Relaxed structures from a DFT study of these cases:
- an O vacancy with added NH near the interface of amorphous SiO2 on amorphous InGaZnO4
- an O vacancy near the interface of amorphous SiO2 on amorphous InGaZnO4

They can include metastable forms and reference structures, such as a clean host or a free molecule. Learned potentials proposed many of the starting structures, and made any amorphous part.

A periodic cell (Ga20HIn20NO149Si35Zn20), relaxed in r2SCAN:
246
Lattice="11 0 0 0 11 0 0 0 26.3236" pbc="T T T"
Si 9.333 10.074 0.102
O 4.768 10.292 0.06
O 7.639 9.962 0.161
O 9.775 0.548 0.436
O 6.735 1.887 0.396
O 1.562 7.472 0.514
Zn 8.854 2.146 0.611
O 4.654 3.746 0.57
Zn 0.461 5.779 0.594
Ga 6.302 0.15 0.728
O 2.177 2.495 0.727
O 2.119 10.424 0.805
In 5.42 5.796 0.927
O 9.553 6.023 0.989
O 6.648 7.477 1.157
O 10.013 9.033 1.175
In 8.643 7.57 1.899
Ga 0.95 8.712 1.902
Zn 3.021 3.871 1.974
In 1.928 0.993 2.2
O 9.07 3.221 2.192
O 1.086 4.721 2.191
O 6.097 10.769 2.491
O 4.332 5.393 2.677
Zn 4.661 9.36 2.703
O 2.75 8.445 2.826
Ga 10.72 3.595 2.865
O 10.997 7.46 3.075
O 0.775 10.237 3.131
O 6.038 2.825 3.156
O 0.479 2 3.331
O 3.549 10.918 3.316
O 3.176 2.53 3.442
Zn 7.894 2.455 3.484
Zn 3.704 6.983 3.744
O 8.193 8.529 3.685
Ga 5.586 4.493 3.777
O 7.05 5.609 3.904
Zn 0.837 5.894 3.908
Zn 7.436 10.269 3.877
In 5.071 1.191 4.005
Ga 2.286 9.83 4.15
O 8.597 0.799 4.237
O 5.181 8.201 4.253
O 10.399 4.509 4.5
In 10.682 0.587 4.667
In 9.998 8.154 4.781
O 2.463 6.121 4.929
Zn 6.868 7.378 4.881
Ga 2.609 2.206 5.175
O 6.185 10.87 5.28
O 1.808 0.553 5.39
O 4.808 4.57 5.443
In 8.43 4.904 5.362
O 7.323 3.114 5.569
O 2.73 8.992 5.696
O 10.696 9.793 5.739
O 8.642 6.919 5.843
O 4.315 1.89 5.923
Zn 5.06 9.293 5.97
O 0.243 6.96 6.079
O 10.139 1.843 6.311
O 1.91 3.549 6.278
Zn 10.914 3.629 6.321
Ga 3.203 4.974 6.285
In 7.954 1.212 6.369
Ga 1.938 7.517 6.498
Ga 5.669 3.477 6.726
O 6.254 7.916 6.934
In 2.075 10.474 7.241
O 9.477 4.719 7.269
O 3.058 6.382 7.442
O 8.28 10.431 7.354
Ga 10.039 6.569 7.465
O 6.196 1.811 7.641
O 6.634 4.879 7.639
Zn 10.134 9.764 7.612
O 4.299 10.141 7.584
Ga 4.571 0.96 7.68
O 4.046 3.902 7.892
Ga 7.562 8.82 7.862
O 1.594 8.6 8.143
O 2.811 1.259 8.219
O 9.257 8.075 8.25
Zn 10.411 1.625 8.33
Zn 5.682 6.594 8.347
Ga 2.436 3.031 8.442
O 0.389 10.978 8.413
O 8.532 2.152 8.499
Ga 7.998 3.98 8.573
O 0.597 3.225 8.746
O 0.362 6.126 8.783
In 2.295 6.963 9.388
Ga 6.882 1.432 9.496
O 4.373 7.645 9.481
O 6.899 9.196 9.552
O 5.103 0.709 9.724
Ga 10.793 4.629 9.68
Zn 4.881 4.126 9.821
In 4.809 9.613 9.758
O 6.659 3.286 9.914
O 8.948 4.852 9.913
Zn 0.989 9.698 9.977
O 3.179 3.059 10.235
H 9.523 7.322 10.22
O 6.272 6.093 10.377
O 3.493 5.575 10.565
O 2.887 10.15 10.737
O 10.36 10.428 10.765
In 8.472 9.528 10.898
O 7.745 0.718 11.015
In 3.186 1.153 10.96
Ga 7.955 5.945 11.149
O 1.438 8.046 11.068
N 9.185 7.405 11.188
O 0.578 5 11.318
Ga 4.782 6.75 11.294
O 9.825 2.634 11.38
Zn 2.397 4.28 11.522
Ga 10.597 0.985 11.735
In 7.795 2.846 11.769
O 1.304 1.656 11.932
O 4.787 8.511 12.041
O 5.755 2.586 12.34
In 0.11 6.968 12.283
Zn 10.647 3.903 12.64
O 7.599 4.808 12.562
In 2.706 8.954 12.713
O 7.578 9.399 12.802
O 3.636 1.181 13.036
O 4.556 5.772 13.076
O 9.931 0.128 13.304
Zn 7.892 0.326 13.262
O 2.165 6.908 13.391
Si 5.147 1.59 13.511
O 2.45 4.205 13.457
Ga 5.757 9.241 13.532
O 5.95 0.167 13.569
O 10.209 5.582 13.629
O 10.393 8.472 13.649
O 1.374 10.226 13.724
O 8.222 2.167 13.896
In 5.954 4.276 13.867
Si 3.098 5.667 13.892
Zn 8.538 8.168 13.946
In 1.909 2.051 13.961
Si 10.829 9.983 14.076
O 10.863 2.727 14.15
O 4.065 9.269 14.489
O 6.642 7.913 14.594
O 5.147 2.566 14.773
Si 9.43 2.579 14.916
Si 9.738 5.482 15.17
O 9.04 4.062 15.475
O 6.325 5.349 15.516
O 3.399 5.68 15.486
O 8.641 6.688 15.454
O 10.303 10.088 15.622
Si 6.977 6.761 15.704
O 2.14 2.029 15.934
O 0.011 5.682 16.127
Si 4.056 9.724 16.065
O 9.63 1.585 16.17
O 5.362 10.658 16.243
O 2.736 10.525 16.525
Si 9.46 0.043 16.621
O 7.872 10.731 16.555
Si 3.565 5.131 17.008
Si 2.485 1.032 17.122
O 4.411 3.778 17.054
O 4.268 8.479 17.06
O 6.664 7.328 17.178
Si 6.482 0.207 17.253
O 6.328 1.813 17.395
O 2.066 4.913 17.608
Si 0.561 5.501 17.625
Si 4.976 2.559 17.924
Si 5.228 7.505 17.918
O 3.804 1.446 17.988
O 4.374 6.143 17.991
O 9.977 10.782 18.121
O 1.282 1.017 18.2
O 0.574 6.991 18.27
O 10.567 4.551 18.489
O 6.36 10.561 18.738
Si 10.938 0.732 19.015
O 10.062 2.069 19.286
O 5.362 3.116 19.405
O 5.657 8.102 19.369
O 2.586 8.119 19.618
Si 1.143 7.382 19.717
Si 10.33 3.579 19.76
Si 5.806 9.633 19.927
O 0.306 0.028 20.413
O 3.118 4.01 20.419
O 4.292 9.99 20.398
O 0.136 8.393 20.482
O 1.334 6.031 20.573
O 0.649 3.518 20.681
Si 4.701 3.861 20.657
O 9.107 4.116 20.704
O 5.251 5.376 20.861
Si 3.299 8.824 20.902
Si 1.774 4.574 21.087
Si 0.577 9.725 21.31
O 6.701 9.789 21.257
O 2.13 9.551 21.748
O 4.026 7.655 21.777
O 4.962 3.02 22.014
Si 5.007 6.407 22.082
Si 8.821 3.956 22.288
O 6.475 6.958 22.429
O 7.54 3.017 22.538
O 1.934 4.703 22.684
O 10.764 9.86 22.676
Si 6.71 10.36 22.793
O 6.038 0.831 22.878
O 8.889 8.035 22.855
Si 6.097 2.429 22.994
O 10.159 3.414 23.012
O 8.533 5.399 23.04
O 8.283 10.596 23.143
Si 7.846 6.875 23.234
O 4.385 5.55 23.339
Si 9.409 9.479 23.416
O 6.033 9.354 23.838
Si 2.93 5.046 23.895
O 5.771 2.89 24.517
Si 10.578 3.423 24.583
O 2.367 6.335 24.718
O 0.748 2.336 24.823
O 2.976 3.684 24.788
O 7.572 6.919 24.843
O 9.723 9.421 24.991
O 3.006 0.911 25.122
O 2.85 9.072 25.073
O 10.915 4.914 25.177
O 9.143 3.155 25.334
Si 2.258 2.355 25.432
In 8.715 5.256 25.63
In 6.179 8.452 25.642
Si 2.762 7.561 25.704
Si 3.168 10.463 25.893
Si 5.956 3.205 26.091
O 4.315 7.264 26.185
O 6.89 4.542 26.318

A periodic cell (Ga20HIn20NO149Si35Zn20), relaxed in r2SCAN:
246
Lattice="11 0 0 0 11 0 0 0 26.3236" pbc="T T T"
O 6.876 4.543 0.001
Si 9.325 10.074 0.12
O 4.756 10.285 0.075
O 7.631 9.963 0.177
O 6.72 1.884 0.404
O 9.768 0.542 0.478
O 1.546 7.466 0.535
Zn 8.836 2.137 0.62
O 4.645 3.745 0.588
Zn 0.448 5.772 0.605
Ga 6.288 0.147 0.743
O 2.166 2.482 0.744
O 2.109 10.416 0.818
In 5.41 5.794 0.951
O 9.541 6.014 1.01
O 6.64 7.473 1.172
O 10 9.02 1.185
In 8.629 7.564 1.917
Ga 0.923 8.704 1.922
Zn 3.007 3.859 1.979
In 1.901 0.979 2.213
O 9.048 3.212 2.204
O 1.066 4.706 2.202
O 6.067 10.766 2.504
O 4.296 5.391 2.689
Zn 4.62 9.361 2.711
Ga 10.698 3.578 2.878
O 2.704 8.437 2.853
O 10.964 7.453 3.104
O 0.748 10.239 3.135
O 6.004 2.822 3.161
O 3.513 10.904 3.342
O 0.466 1.993 3.363
Zn 7.858 2.432 3.471
O 3.156 2.523 3.454
O 8.168 8.517 3.708
Ga 5.547 4.485 3.788
Zn 3.664 6.976 3.762
O 7.01 5.608 3.898
Zn 0.817 5.88 3.894
Zn 7.398 10.256 3.904
In 5.035 1.187 4.013
O 8.567 0.787 4.235
Ga 2.242 9.819 4.184
O 5.142 8.196 4.253
O 10.37 4.513 4.5
In 10.648 0.557 4.673
In 9.959 8.123 4.817
Zn 6.821 7.371 4.883
O 2.415 6.129 4.958
Ga 2.571 2.19 5.179
In 8.394 4.89 5.337
O 6.136 10.868 5.288
O 1.789 0.533 5.406
O 4.767 4.589 5.454
O 7.272 3.114 5.566
O 2.702 8.956 5.724
O 10.763 9.741 5.728
O 4.282 1.898 5.934
O 8.582 6.905 5.872
Zn 5.012 9.292 5.972
O 0.162 6.913 6.163
O 10.112 1.848 6.285
O 1.866 3.523 6.29
Zn 10.876 3.639 6.329
Ga 3.151 4.953 6.294
In 7.919 1.228 6.372
Ga 1.853 7.506 6.525
Ga 5.633 3.482 6.731
O 6.221 7.923 6.923
O 9.415 4.7 7.25
O 8.329 10.375 7.159
In 2.076 10.464 7.257
O 2.826 6.279 7.506
Ga 9.9 6.532 7.493
O 6.61 4.889 7.633
Zn 10.149 9.722 7.597
O 4.274 10.156 7.594
Ga 4.547 0.973 7.689
O 6.17 1.816 7.658
Ga 7.535 8.863 7.8
O 4.013 3.894 7.886
O 1.558 8.591 8.175
O 2.791 1.264 8.256
Zn 10.386 1.608 8.278
O 9.196 8.079 8.289
Zn 5.757 6.607 8.382
O 0.374 10.978 8.382
O 8.508 2.148 8.473
Ga 2.391 3.039 8.45
Ga 7.982 3.987 8.561
O 0.553 3.239 8.755
O 0.158 6.183 8.999
In 2.327 6.984 9.43
O 4.386 7.664 9.431
Ga 6.858 1.467 9.544
O 6.911 9.351 9.472
H 10.677 6.706 9.662
O 5.086 0.724 9.753
Zn 4.87 4.12 9.791
In 4.816 9.622 9.781
O 6.639 3.327 9.902
O 8.923 4.847 9.922
Zn 0.978 9.708 9.972
Ga 10.635 4.11 10.135
O 3.147 3.079 10.236
O 6.324 6.189 10.358
O 3.573 5.595 10.547
O 2.866 10.143 10.735
O 10.302 10.394 10.678
In 8.522 9.318 10.807
In 3.183 1.16 10.928
O 7.8 0.867 11.039
O 1.419 8.04 11.06
O 9.903 2.684 11.196
Ga 7.98 5.954 11.169
Ga 4.835 6.779 11.305
O 0.644 4.976 11.403
Zn 2.526 4.33 11.549
Ga 10.52 0.976 11.621
N 9.081 7.375 11.557
In 7.84 2.922 11.78
O 1.272 1.501 11.883
O 4.782 8.554 11.998
O 5.729 2.616 12.324
In 0.087 6.996 12.305
O 7.553 4.821 12.578
In 2.717 8.996 12.7
O 7.512 9.487 12.652
O 3.631 1.154 13.004
Zn 7.863 0.35 13.113
O 4.555 5.831 13.078
O 9.921 0.126 13.226
Zn 0.39 4.101 13.174
O 2.182 7.037 13.423
Zn 8.485 7.929 13.433
Si 5.131 1.623 13.498
O 2.388 4.371 13.474
Ga 5.784 9.294 13.496
O 5.943 0.21 13.603
O 10.337 5.616 13.724
O 10.404 8.479 13.696
O 8.24 2.175 13.827
O 1.336 10.275 13.782
In 5.943 4.297 13.892
Si 3.11 5.791 13.914
In 1.757 1.427 13.971
O 10.887 2.581 14.137
Si 10.746 9.989 14.077
O 6.675 7.895 14.424
O 4.067 9.306 14.47
O 5.132 2.591 14.766
Si 9.423 2.576 14.872
Si 9.737 5.524 15.215
O 9.072 4.069 15.414
O 8.646 6.713 15.43
O 6.322 5.416 15.51
O 3.408 5.773 15.504
Si 6.999 6.833 15.623
O 10.296 10.183 15.622
O 2.143 1.99 15.85
Si 4.039 9.734 16.058
O 9.546 1.626 16.171
O 10.99 5.683 16.203
O 5.34 10.659 16.274
O 2.713 10.536 16.508
Si 9.419 0.084 16.633
O 7.844 10.738 16.6
O 4.398 3.81 17.028
Si 3.586 5.184 17.011
Si 2.468 1.052 17.097
O 6.646 7.469 17.067
O 4.204 8.484 17.054
Si 6.457 0.232 17.273
O 6.302 1.841 17.381
O 2.094 4.972 17.634
Si 0.571 5.512 17.68
Si 4.954 2.592 17.904
Si 5.242 7.553 17.874
O 3.774 1.485 17.965
O 4.44 6.162 17.988
O 9.964 10.811 18.123
O 1.255 1.068 18.165
O 0.549 6.998 18.33
O 10.605 4.534 18.54
O 6.323 10.632 18.777
Si 10.94 0.742 19.014
O 10.057 2.064 19.335
O 5.678 8.14 19.329
O 5.334 3.144 19.391
O 2.57 8.102 19.668
Si 10.34 3.57 19.806
Si 1.121 7.381 19.774
Si 5.794 9.654 19.934
O 0.359 0.02 20.389
O 3.11 4.042 20.438
O 4.277 9.981 20.419
O 0.121 8.397 20.537
O 1.296 6.027 20.63
O 0.653 3.498 20.735
Si 4.693 3.875 20.66
O 9.11 4.124 20.733
O 5.26 5.381 20.885
Si 3.292 8.817 20.938
Si 1.765 4.573 21.126
Si 0.581 9.741 21.332
O 6.685 9.789 21.273
O 4.034 7.654 21.806
O 2.127 9.545 21.791
O 4.957 3.018 22.008
Si 5.014 6.405 22.109
Si 8.814 3.962 22.313
O 6.481 6.96 22.455
O 7.528 3.028 22.559
O 1.937 4.694 22.721
O 10.745 9.918 22.68
Si 6.691 10.362 22.807
O 6.022 0.835 22.891
O 8.897 8.048 22.874
Si 6.083 2.433 23.001
O 10.148 3.409 23.035
O 8.537 5.405 23.07
O 8.261 10.602 23.166
Si 7.855 6.887 23.256
O 4.39 5.546 23.367
Si 9.403 9.501 23.428
Si 2.936 5.038 23.924
O 6.013 9.357 23.856
O 5.752 2.893 24.525
Si 10.57 3.42 24.603
O 0.74 2.332 24.841
O 2.976 3.674 24.814
O 2.368 6.322 24.75
O 7.581 6.935 24.865
O 9.725 9.444 25.003
O 2.995 0.902 25.134
O 2.837 9.063 25.09
O 10.907 4.912 25.194
Si 2.251 2.346 25.448
O 9.136 3.153 25.355
In 8.705 5.255 25.645
Si 2.751 7.556 25.73
In 6.17 8.451 25.657
Si 3.157 10.455 25.905
Si 5.942 3.205 26.099
O 4.303 7.268 26.218

A periodic cell (Ga20HIn20NO149Si35Zn20), relaxed in r2SCAN:
246
Lattice="11 0 0 0 11 0 0 0 26.3236" pbc="T T T"
Si 9.327 10.059 0.123
O 4.771 10.281 0.069
O 7.635 9.948 0.177
O 6.738 1.872 0.393
O 9.773 0.529 0.464
O 1.55 7.461 0.517
Zn 8.851 2.132 0.615
O 4.661 3.727 0.563
Zn 0.45 5.761 0.616
Ga 6.303 0.141 0.743
O 2.179 2.502 0.734
O 2.121 10.432 0.811
In 5.41 5.778 0.906
O 9.538 6 0.996
O 6.632 7.462 1.165
O 9.995 9.011 1.199
In 8.622 7.544 1.906
Ga 0.936 8.68 1.919
Zn 3.014 3.859 1.992
In 1.922 0.991 2.204
O 9.047 3.182 2.213
O 1.065 4.699 2.216
O 6.103 10.75 2.505
O 4.335 5.372 2.67
Zn 4.659 9.34 2.695
O 2.741 8.426 2.822
Ga 10.693 3.571 2.882
O 10.986 7.427 3.085
O 0.767 10.211 3.139
O 6.033 2.802 3.156
O 0.465 1.977 3.348
O 3.551 10.902 3.309
Zn 7.888 2.41 3.519
O 3.162 2.508 3.452
Zn 3.699 6.962 3.733
O 8.177 8.468 3.725
Ga 5.578 4.468 3.778
Zn 0.817 5.856 3.941
Zn 7.415 10.219 3.906
In 5.069 1.168 4.016
O 7.035 5.598 3.967
Ga 2.291 9.817 4.147
O 5.173 8.18 4.246
O 8.593 0.737 4.263
O 10.352 4.476 4.516
In 10.68 0.533 4.664
In 9.991 8.118 4.79
O 2.47 6.095 4.93
Zn 6.842 7.359 4.924
Ga 2.596 2.179 5.188
O 6.163 10.828 5.299
O 1.806 0.515 5.39
O 4.788 4.522 5.437
In 8.372 4.867 5.424
O 7.31 3.035 5.561
O 2.761 8.968 5.681
O 10.739 9.732 5.762
O 4.305 1.867 5.931
O 0.26 6.903 6.044
O 8.669 6.908 5.955
Zn 4.99 9.274 5.967
O 10.151 1.744 6.341
O 1.886 3.531 6.272
Zn 10.892 3.541 6.291
Ga 3.199 4.94 6.296
In 7.96 1.152 6.4
Ga 1.961 7.482 6.466
Ga 5.642 3.413 6.715
O 6.207 7.87 6.937
O 9.482 4.628 7.253
O 8.316 10.266 7.262
In 2.038 10.434 7.252
O 3.107 6.374 7.439
Ga 10.062 6.445 7.402
O 6.167 1.729 7.637
O 6.635 4.831 7.575
Zn 10.153 9.744 7.614
O 4.253 10.114 7.608
Ga 4.506 0.934 7.707
O 4.028 3.872 7.898
Ga 7.439 8.815 7.904
O 1.51 8.546 8.057
O 2.736 1.255 8.174
Zn 5.542 6.545 8.318
Zn 10.392 1.604 8.393
O 9.181 7.914 8.408
O 8.501 2.118 8.462
Ga 2.406 3.022 8.47
O 0.362 10.931 8.481
Ga 7.95 3.941 8.591
O 0.348 6.085 8.74
O 0.564 3.2 8.779
In 2.235 6.991 9.376
H 9.248 7.716 9.382
Ga 6.783 1.436 9.477
O 4.309 7.67 9.486
O 6.84 9.247 9.57
O 4.986 0.73 9.73
Ga 10.742 4.619 9.677
In 4.737 9.628 9.829
O 6.617 3.274 9.904
Zn 4.847 4.141 9.869
O 8.904 4.901 9.858
Zn 0.917 9.777 10.098
O 3.136 3.07 10.254
O 6.163 6.025 10.335
O 3.401 5.602 10.559
O 2.813 10.179 10.787
O 10.276 10.489 10.84
O 7.638 0.724 10.932
In 3.127 1.182 11.037
O 1.352 8.066 11.033
In 8.351 9.655 11.021
Ga 7.876 5.94 11.13
O 0.493 5.02 11.311
Ga 4.717 6.759 11.289
O 9.735 2.625 11.422
N 8.919 7.474 11.434
Zn 2.309 4.307 11.52
In 7.704 2.724 11.83
Ga 10.539 1.01 11.862
O 1.246 1.704 11.976
O 4.751 8.552 12.015
In 10.971 7.016 12.214
O 5.66 2.574 12.339
O 7.554 4.733 12.518
Zn 10.521 3.943 12.64
In 2.652 8.946 12.749
O 7.533 9.579 12.941
O 4.524 5.778 13.043
O 3.556 1.197 13.104
O 9.885 0.142 13.419
O 2.146 6.924 13.359
Zn 8.447 7.884 13.419
O 2.412 4.232 13.453
Ga 5.727 9.256 13.54
Si 5.069 1.625 13.554
O 10.197 5.599 13.638
O 5.868 0.217 13.688
O 10.348 8.461 13.682
O 1.325 10.216 13.722
Zn 7.855 0.294 13.805
In 5.936 4.317 13.873
Si 3.072 5.691 13.873
In 1.86 2.133 14.011
O 8.174 2.195 14.024
O 10.814 2.761 14.147
Si 10.789 9.948 14.126
O 6.575 7.736 14.325
O 4.048 9.253 14.507
O 5.075 2.642 14.781
Si 9.426 2.635 14.989
Si 9.729 5.552 15.184
O 8.619 6.735 15.41
O 9.067 4.119 15.54
O 6.349 5.338 15.548
O 3.402 5.698 15.462
Si 6.966 6.788 15.592
O 10.363 10.11 15.701
O 2.058 2.108 15.994
O 0.008 5.769 16.136
Si 4.013 9.742 16.073
O 9.676 1.626 16.225
O 5.361 10.607 16.285
O 7.875 10.817 16.449
O 2.713 10.6 16.465
Si 9.482 0.074 16.643
Si 3.571 5.164 16.99
O 6.585 7.507 16.988
Si 2.439 1.069 17.135
O 4.375 3.789 17.063
O 4.134 8.516 17.107
Si 6.492 0.22 17.238
O 6.289 1.819 17.37
O 2.072 4.991 17.607
Si 0.56 5.559 17.626
Si 5.211 7.563 17.848
Si 4.948 2.57 17.92
O 4.429 6.162 17.945
O 3.767 1.465 17.999
O 1.248 0.969 18.227
O 9.893 10.813 18.176
O 0.562 7.034 18.303
O 10.579 4.586 18.486
O 6.457 10.582 18.731
Si 10.897 0.744 19.05
O 10.055 2.106 19.299
O 5.708 8.121 19.299
O 5.365 3.122 19.397
O 2.606 8.139 19.622
Si 1.164 7.407 19.738
Si 10.337 3.618 19.758
Si 5.863 9.636 19.893
O 3.126 4.006 20.421
O 4.345 10.004 20.352
O 0.251 0.052 20.46
O 0.17 8.414 20.522
O 1.37 6.052 20.586
O 0.655 3.543 20.677
Si 4.711 3.87 20.651
O 9.124 4.161 20.715
O 5.247 5.391 20.855
Si 3.335 8.863 20.883
Si 1.789 4.586 21.086
O 6.735 9.767 21.244
Si 0.604 9.753 21.338
O 2.177 9.623 21.72
O 4.062 7.696 21.767
O 4.986 3.029 22.007
Si 5.016 6.426 22.074
Si 8.839 3.969 22.295
O 6.494 6.952 22.425
O 7.561 3.023 22.535
O 1.942 4.7 22.686
O 10.822 9.84 22.73
O 6.074 0.827 22.846
Si 6.747 10.354 22.775
O 8.913 8.029 22.869
Si 6.119 2.425 22.979
O 10.175 3.419 23.018
O 8.544 5.398 23.075
O 8.323 10.59 23.124
Si 7.856 6.881 23.245
O 4.385 5.574 23.333
Si 9.439 9.472 23.43
O 6.071 9.361 23.835
Si 2.935 5.056 23.893
O 5.785 2.87 24.506
Si 10.591 3.417 24.591
O 2.362 6.342 24.713
O 0.765 2.333 24.825
O 2.987 3.696 24.793
O 7.571 6.926 24.853
O 9.719 9.411 25.012
O 3.025 0.918 25.134
O 2.845 9.076 25.084
O 10.923 4.907 25.191
O 9.158 3.14 25.342
Si 2.274 2.364 25.438
In 8.718 5.247 25.618
In 6.177 8.452 25.643
Si 2.752 7.561 25.708
Si 3.171 10.467 25.902
Si 5.963 3.189 26.081
O 4.307 7.262 26.187
O 6.892 4.53 26.304

A periodic cell (Ga20HIn20NO149Si35Zn20, charge +1, net moment 1 μB), relaxed in r2SCAN:
246
Lattice="11 0 0 0 11 0 0 0 26.3236" pbc="T T T"
Si 9.327 10.112 0.118
O 4.74 10.303 0.106
O 7.634 9.995 0.188
O 6.727 1.916 0.417
O 9.775 0.577 0.486
O 1.558 7.492 0.518
Zn 8.84 2.174 0.619
O 4.65 3.776 0.577
Zn 0.461 5.804 0.58
Ga 6.286 0.18 0.73
O 2.157 2.531 0.728
O 2.076 10.441 0.812
In 5.417 5.824 0.92
O 9.556 6.037 1.006
O 6.659 7.494 1.162
O 10.011 9.056 1.178
In 8.649 7.592 1.911
Ga 0.921 8.758 1.883
Zn 3.013 3.905 1.958
In 1.877 1.034 2.186
O 9.054 3.249 2.205
O 1.073 4.763 2.205
O 6.062 10.827 2.499
Zn 4.608 9.421 2.649
O 4.31 5.448 2.675
O 2.704 8.491 2.823
Ga 10.694 3.65 2.873
O 10.966 7.512 3.094
O 0.724 10.283 3.144
O 6.019 2.891 3.173
O 3.504 10.968 3.306
O 0.478 2.07 3.373
O 3.159 2.574 3.428
Zn 7.869 2.511 3.497
Zn 3.671 7.034 3.728
O 8.178 8.576 3.694
Ga 5.559 4.556 3.779
O 7.019 5.68 3.928
Zn 0.82 5.943 3.885
Zn 7.402 10.317 3.86
In 5.025 1.252 3.982
Ga 2.25 9.875 4.137
O 5.135 8.277 4.222
O 8.564 0.845 4.252
O 10.356 4.579 4.507
In 10.646 0.629 4.66
In 9.985 8.206 4.802
O 2.423 6.193 4.949
Zn 6.832 7.459 4.851
Ga 2.533 2.255 5.141
O 6.162 10.949 5.278
O 1.756 0.594 5.39
O 4.763 4.628 5.442
In 8.396 4.984 5.38
O 7.302 3.18 5.589
O 2.659 9.054 5.699
O 10.598 9.863 5.798
O 4.242 1.944 5.901
O 8.615 7.004 5.899
Zn 5.022 9.381 5.919
O 0.223 7.032 6.135
O 1.846 3.606 6.246
O 10.117 1.875 6.322
Zn 10.856 3.674 6.3
Ga 3.145 4.997 6.272
In 7.916 1.24 6.364
Ga 1.941 7.555 6.497
Ga 5.63 3.53 6.702
O 6.18 7.973 6.883
In 1.961 10.519 7.236
O 9.438 4.79 7.297
O 3.158 6.456 7.425
Ga 10.003 6.643 7.5
O 4.236 10.175 7.547
O 8.145 10.476 7.482
Ga 4.474 1 7.616
O 6.104 1.864 7.597
O 6.54 4.943 7.65
Zn 10.014 9.829 7.653
O 3.976 3.955 7.902
Ga 7.497 8.781 7.881
Zn 5.323 6.612 8.069
O 2.727 1.292 8.201
O 1.591 8.635 8.175
Zn 10.362 1.689 8.338
O 8.468 2.237 8.425
O 9.202 8.109 8.361
Ga 2.407 3.062 8.494
O 0.299 10.999 8.48
Ga 7.952 4.06 8.555
O 0.569 3.26 8.786
O 0.355 6.166 8.795
Ga 6.762 1.561 9.375
In 2.249 7.009 9.412
O 4.347 7.638 9.488
O 6.827 9.084 9.597
O 5.02 0.728 9.672
Ga 10.77 4.681 9.681
In 4.739 9.626 9.672
Zn 4.88 4.225 9.831
O 6.645 3.345 9.943
O 8.924 4.884 9.932
Zn 0.937 9.7 9.995
O 3.195 3.072 10.268
O 6.127 5.932 10.492
O 3.354 5.635 10.618
H 9.2 7.499 10.644
O 2.85 10.144 10.733
O 7.592 0.797 10.822
In 8.301 9.891 10.779
O 10.301 10.379 10.863
In 3.218 1.151 10.979
O 1.366 8.052 11.13
Ga 7.768 5.671 11.219
Ga 4.708 6.739 11.327
O 9.773 2.497 11.447
O 0.527 4.96 11.35
Zn 2.36 4.249 11.551
N 9.001 7.112 11.58
Ga 10.624 0.912 11.88
In 7.741 2.633 11.862
O 1.326 1.609 11.979
O 4.753 8.491 12.046
O 5.706 2.452 12.369
In 0.303 6.852 12.471
Zn 10.566 3.823 12.636
O 7.61 4.58 12.671
In 2.723 9.001 12.724
O 7.627 9.412 12.703
O 3.641 1.003 13.079
O 4.578 5.685 13.094
O 9.919 0.017 13.426
O 2.243 6.88 13.434
Si 5.141 1.458 13.55
O 2.454 4.163 13.484
Zn 8.569 7.901 13.508
Ga 5.767 9.14 13.514
O 6.01 0.059 13.639
O 10.256 5.48 13.671
O 10.438 8.367 13.708
Zn 7.954 0.14 13.804
O 1.371 10.178 13.774
In 5.926 4.164 13.947
Si 3.143 5.605 13.928
In 1.939 2.009 14.008
O 8.228 2.054 14.037
O 10.867 2.638 14.136
Si 10.847 9.868 14.173
O 6.731 7.753 14.361
O 4.105 9.198 14.514
O 5.121 2.439 14.809
Si 9.484 2.519 14.99
Si 9.78 5.429 15.22
O 8.682 6.63 15.42
O 9.108 4 15.544
O 6.366 5.306 15.529
O 3.443 5.628 15.511
Si 7.033 6.726 15.615
O 10.371 9.997 15.727
O 2.13 2.033 15.981
O 0.068 5.664 16.146
Si 4.072 9.688 16.084
O 9.756 1.526 16.23
O 5.399 10.592 16.264
O 7.909 10.763 16.447
O 2.759 10.525 16.481
Si 9.516 10.991 16.676
Si 3.616 5.106 17.043
O 6.658 7.432 17.012
Si 2.484 1.002 17.142
O 4.422 3.728 17.069
O 4.228 8.461 17.109
Si 6.525 0.179 17.244
O 6.331 1.776 17.404
O 2.118 4.948 17.659
Si 0.6 5.506 17.655
Si 5.281 7.503 17.877
O 3.802 1.405 18.015
Si 4.98 2.515 17.954
O 4.492 6.106 17.975
O 1.267 0.917 18.201
O 9.924 10.75 18.206
O 0.572 7 18.286
O 10.607 4.541 18.499
O 6.486 10.518 18.719
Si 10.931 0.709 19.057
O 10.087 2.069 19.289
O 5.769 8.069 19.322
O 5.367 3.083 19.427
O 2.609 8.096 19.608
Si 1.155 7.386 19.73
Si 10.356 3.576 19.774
Si 5.884 9.597 19.901
O 4.353 9.953 20.312
O 3.138 4.037 20.422
O 0.304 0.045 20.47
O 0.172 8.412 20.501
O 1.327 6.03 20.581
O 0.675 3.509 20.696
Si 4.716 3.856 20.673
O 9.128 4.12 20.705
O 5.297 5.359 20.877
Si 3.344 8.821 20.865
Si 1.788 4.58 21.096
Si 0.626 9.733 21.34
O 6.731 9.774 21.257
O 4.069 7.658 21.747
O 2.197 9.58 21.715
O 4.952 3.014 22.033
Si 5.039 6.408 22.08
Si 8.829 3.975 22.289
O 6.499 6.975 22.436
O 7.535 3.054 22.54
O 1.949 4.716 22.692
O 10.844 9.834 22.728
Si 6.76 10.375 22.782
O 6.079 0.841 22.866
O 8.919 8.054 22.87
Si 6.106 2.439 22.999
O 10.16 3.422 23.017
O 8.557 5.42 23.041
O 8.34 10.619 23.097
Si 7.872 6.895 23.239
O 4.399 5.569 23.343
Si 9.448 9.498 23.42
Si 2.945 5.063 23.898
O 6.092 9.387 23.853
O 5.773 2.889 24.526
Si 10.577 3.438 24.586
O 2.38 6.347 24.729
O 0.748 2.351 24.823
O 2.985 3.7 24.794
O 7.592 6.938 24.849
O 9.713 9.469 25.007
O 3.002 0.93 25.146
O 2.839 9.094 25.082
O 10.915 4.93 25.181
O 9.143 3.173 25.343
Si 2.255 2.378 25.431
In 8.718 5.274 25.638
In 6.204 8.467 25.645
Si 2.762 7.581 25.709
Si 3.147 10.479 25.909
Si 5.951 3.229 26.094
O 4.318 7.3 26.194
O 6.885 4.565 26.317
